Simulation summary

According to r2SCAN, a neutral zirconium antisite on the niobium site (Zr_Nb) in trigonal ZrTi₄NbN₆ [P3m1] (48-atom cell) (remark: doubtful: the cells may differ in a second way, such as a distortion that only some of them made, so their differences needn't come from the stated change) has a displacement d_max of the most displaced host atom of 0.119 Å.